{"formula": "intermetallic MnFeZn4", "sg": "Immm, no. 71", "case": "+1.12% shear deformation between [100] and [001]", "xc": "HSE06", "density of states within about 0.2 eV of the Fermi level [states/eV per atom]": 0.223, "spin polarisation near the Fermi level [%]": -28.51, "largest spin moment on one atom [μB]": 4.026}